First-principles data

* BaSrAgIn (Amm2): DFT (r2SCAN) energy of formation -0.36 eV/atom
* UMgSrO₅ (C2/c): DFT (r2SCAN) energy of formation -3.25 eV/atom
* Zr2MoCo (P4/mmm): DFT (r2SCAN) energy of formation -0.12 eV/atom
* RhNbP (P6̄2m): DFT (r2SCAN) energy of formation -0.95 eV/atom
* Co₂MnCr (P4/mmm): DFT (r2SCAN) energy of formation 0.06 eV/atom
* BaPbI4 (C2/m): r2SCAN+rVV10 energy of formation -1.35 eV/atom
* Al₄Pt₂Ca (Pnma): DFT (r2SCAN) energy of formation -0.92 eV/atom
* NpSr₂Rb₂O₆ (C2/m): r2SCAN+U energy of formation -2.78 eV/atom
* La2Au3 (I4/mmm): DFT (r2SCAN) energy of formation -0.85 eV/atom
* silver bismuth diselenide (P3̄m1): r2SCAN+rVV10 energy of formation -0.30 eV/atom
* AuAgPt (C2/m): DFT (r2SCAN) energy of formation -0.02 eV/atom
* GaNiAtO₆ (P3̄1c): r2SCAN+U energy of formation -0.91 eV/atom